crystal  symmetry  theory  E_f [eV per atom]
CsLuScF7  Amm2  SOGGA  -3.75
Ta3ZrGe4Te4  I4mm  HSE06+D3(BJ)  -0.50